## Al1 Ga1 Sb2 in #115, (001) plane strained biaxially by -2%
LDA results
computed energy gap: 0.22 eV